Computed values

2-atom Ru cluster on β-Si3N4(0001) with 6.0 Si-H and 6.0 NH per nm², lowest form found, including any reaction with the surface / r²SCAN+rVV10 (remark: this method missed its lab check; it reacts with the surface, and a lower structure may well be missing) / per-atom dissociation energy of the supported cluster into isolated adatoms 1.11 eV / E_f/atom, referenced to the bulk metal 3.06 eV / average energy per atom needed to remove all atoms of the cluster from the surface to vacuum as free atoms 3.61 eV
4-atom tin cluster on the (110) surface of tantalum, lowest form found, unreacted with the surface / r²SCAN+rVV10 (remark: this method missed its lab check) / per-atom dissociation energy of the supported cluster into isolated adatoms 0.33 eV / energy to remove one atom from the cluster as an isolated adatom 0.61 eV / average energy per atom needed to remove all atoms of the cluster from the surface to vacuum as free atoms 4.66 eV / E_2 + E_2 − EN (adsorbed clusters, N the total number of atoms) 0.67 eV
Pt ad-cluster of 2 atoms on Si(111) with full H termination, one H to each top Si atom, lowest form found, including any reaction with the surface / rev-vdW-DF2 (remark: the same calculation in r2SCAN+rVV10 missed its lab check; it reacts with the surface, and a lower structure may well be missing) / per-atom dissociation energy of the supported cluster into isolated adatoms 0.29 eV / E_f/atom, referenced to the bulk metal 1.13 eV
Ir6 cluster adsorbed on monolayer MoS₂, lowest form found, unreacted with the surface / rev-vdW-DF2 (remark: the same calculation in r2SCAN+rVV10 missed its lab check) / per-atom dissociation energy of the supported cluster into isolated adatoms 1.64 eV / E_f/atom, referenced to the bulk metal 2.62 eV / average energy per atom needed to remove all atoms of the cluster from the surface to vacuum as free atoms 5.09 eV
a 6-atom Pt cluster on Ru(0001), lowest form found, unreacted with the surface / r²SCAN+rVV10 (remark: this method missed its lab check; a larger cell may hold a lower, longer shape) / per-atom dissociation energy of the supported cluster into isolated adatoms 0.45 eV / energy to remove one atom from the cluster as an isolated adatom 0.94 eV / E_f/atom, referenced to the bulk metal 0.08 eV / average energy per atom needed to remove all atoms of the cluster from the surface to vacuum as free atoms 6.03 eV / E_4 + E_2 − EN (adsorbed clusters, N the total number of atoms) 1.32 eV / E_3 + E_3 − EN (adsorbed clusters, N the total number of atoms) 0.98 eV
a 4-atom Bi cluster on bare AlN(10-10), lowest form found, unreacted with the surface / HSE06+D3(BJ)//r²SCAN+rVV10 (remark: the same calculation in r2SCAN+rVV10 missed its lab check) / per-atom dissociation energy of the supported cluster into isolated adatoms 0.90 eV / average energy per atom needed to remove all atoms of the cluster from the surface to vacuum as free atoms 3.21 eV / E_2 + E_2 − EN (adsorbed clusters, N the total number of atoms) 0.75 eV
Ir6 cluster adsorbed on monolayer WS₂, lowest form found, unreacted with the surface / PBEsol (remark: the same calculation in r2SCAN+rVV10 missed its lab check) / per-atom dissociation energy of the supported cluster into isolated adatoms 1.77 eV / energy to remove one atom from the cluster as an isolated adatom 2.49 eV / E_f/atom, referenced to the bulk metal 2.87 eV / average energy per atom needed to remove all atoms of the cluster from the surface to vacuum as free atoms 5.50 eV / E_3 + E_3 − EN (adsorbed clusters, N the total number of atoms) 4.10 eV
Ru_6/TiN(100) (clean surface), lowest form found, unreacted with the surface / PBEsol (remark: the same calculation in r2SCAN+rVV10 missed its lab check) / per-atom dissociation energy of the supported cluster into isolated adatoms 1.31 eV / energy to remove one atom from the cluster as an isolated adatom 1.40 eV / E_f/atom, referenced to the bulk metal 1.91 eV / average energy per atom needed to remove all atoms of the cluster from the surface to vacuum as free atoms 5.86 eV / E_4 + E_2 − EN (adsorbed clusters, N the total number of atoms) 2.35 eV / E_3 + E_3 − EN (adsorbed clusters, N the total number of atoms) 2.71 eV
3-atom Bi cluster on bare NiSi(010), in the setting Pnma, whose b is the shortest axis, lowest form found, including any reaction with the surface / RPBE (remark: the same calculation in r2SCAN+rVV10 missed its lab check; may include a change of the surface itself; it reacts with the surface, and a lower structure may well be missing; the thin slab distorts; the surface is metastable, as it has a lower form) / per-atom dissociation energy of the supported cluster into isolated adatoms -0.14 eV / average energy per atom needed to remove all atoms of the cluster from the surface to vacuum as free atoms 2.81 eV
Cu2 cluster on Cu(111), lowest form found, unreacted with the surface / r²SCAN+rVV10 (remark: this method missed its lab check) / per-atom dissociation energy of the supported cluster into isolated adatoms 0.12 eV / energy to remove one atom from the cluster as an isolated adatom 0.23 eV / E_f/atom, referenced to the bulk metal 0.83 eV / average energy per atom needed to remove all atoms of the cluster from the surface to vacuum as free atoms 3.30 eV
a 6-atom Pd cluster on hydroxylated α-Al2O3(0001), with 15.3 bridging OH per nm², lowest form found, unreacted with the surface / rev-vdW-DF2 (remark: the same calculation in r2SCAN+rVV10 missed its lab check; may include a change of the surface itself; a cluster changed between flat and heaped in this method; the flat form may be barely stable, or a saddle; the flat form isn't level) / per-atom dissociation energy of the supported cluster into isolated adatoms 1.10 eV / energy to remove one atom from the cluster as an isolated adatom 1.52 eV / E_f/atom, referenced to the bulk metal 1.70 eV / average energy per atom needed to remove all atoms of the cluster from the surface to vacuum as free atoms 2.32 eV / E_4 + E_2 − EN (adsorbed clusters, N the total number of atoms) 2.71 eV / E_3 + E_3 − EN (adsorbed clusters, N the total number of atoms) 3.07 eV
Au_6 cluster on α-cristobalite SiO₂(101) with 4.9 single silanols per nm², lowest form found, unreacted with the surface / r²SCAN+rVV10 (remark: this method missed its lab check) / per-atom dissociation energy of the supported cluster into isolated adatoms 1.88 eV / energy to remove one atom from the cluster as an isolated adatom 2.99 eV / E_f/atom, referenced to the bulk metal 1.40 eV / average energy per atom needed to remove all atoms of the cluster from the surface to vacuum as free atoms 2.42 eV / E_4 + E_2 − EN (adsorbed clusters, N the total number of atoms) 2.03 eV / E_3 + E_3 − EN (adsorbed clusters, N the total number of atoms) 3.53 eV
Ta_3/TiC(100) (clean surface), lowest form found, unreacted with the surface / PBEsol (remark: the same calculation in r2SCAN+rVV10 missed its lab check; rests on an intact structure that is metastable against reacting with the surface) / per-atom dissociation energy of the supported cluster into isolated adatoms 0.77 eV / energy to remove one atom from the cluster as an isolated adatom 1.62 eV / E_f/atom, referenced to the bulk metal 1.80 eV / average energy per atom needed to remove all atoms of the cluster from the surface to vacuum as free atoms 7.13 eV
5-atom W cluster on bare WC(0001), ending in W, lowest form found, unreacted with the surface / PBEsol (remark: the same calculation in r2SCAN+rVV10 missed its lab check) / per-atom dissociation energy of the supported cluster into isolated adatoms 0.73 eV / energy to remove one atom from the cluster as an isolated adatom 0.67 eV / E_f/atom, referenced to the bulk metal 1.48 eV / average energy per atom needed to remove all atoms of the cluster from the surface to vacuum as free atoms 7.66 eV / E_3 + E_2 − EN (adsorbed clusters, N the total number of atoms) 1.84 eV
cluster of 6 Co atoms on the clean β-Mo₂N(001) surface, lowest form found, unreacted with the surface / r²SCAN+rVV10 (remark: this method missed its lab check; the slab's magnetism may be an artefact; a cluster changed between flat and heaped in this method; the flat form isn't level) / per-atom dissociation energy of the supported cluster into isolated adatoms 0.29 eV / average energy per atom needed to remove all atoms of the cluster from the surface to vacuum as free atoms 4.05 eV
a 4-atom Pd cluster on bare GaN(10-10), lowest form found, unreacted with the surface / HSE06+D3(BJ)//r²SCAN+rVV10 (remark: the same calculation in r2SCAN+rVV10 missed its lab check) / per-atom dissociation energy of the supported cluster into isolated adatoms 0.32 eV / average energy per atom needed to remove all atoms of the cluster from the surface to vacuum as free atoms 2.83 eV / E_2 + E_2 − EN (adsorbed clusters, N the total number of atoms) 0.81 eV
Cu_4 on clean Ta-terminated θ-TaN(0001), lowest form found, unreacted with the surface / RPBE (remark: the same calculation in r2SCAN+rVV10 missed its lab check) / per-atom dissociation energy of the supported cluster into isolated adatoms 0.10 eV / energy to remove one atom from the cluster as an isolated adatom 0.16 eV / E_f/atom, referenced to the bulk metal -0.35 eV / average energy per atom needed to remove all atoms of the cluster from the surface to vacuum as free atoms 3.39 eV / E_2 + E_2 − EN (adsorbed clusters, N the total number of atoms) 0.27 eV
5-atom platinum cluster on the (111) surface of silver, lowest form found, unreacted with the surface / PBEsol (remark: the same calculation in r2SCAN+rVV10 missed its lab check; a larger cell may hold a lower, longer shape; rests on an intact structure that is metastable against reacting with the surface) / per-atom dissociation energy of the supported cluster into isolated adatoms 0.87 eV / energy to remove one atom from the cluster as an isolated adatom 1.42 eV / E_f/atom, referenced to the bulk metal 1.29 eV / E_3 + E_2 − EN (adsorbed clusters, N the total number of atoms) 1.82 eV